Calculated properties

Compound & Symmetry & Case & Functional & Result \\
\hline
orthorhombic Zr2FeZn & Cmmm & - & DFT-r2SCAN & cell volume per atom 18 A^3/atom \\
antifluorite Li2S & Fm-3m & (110) face, 10.1 Å thick & HSE06@PBE & calculated bandgap 4.4 eV \\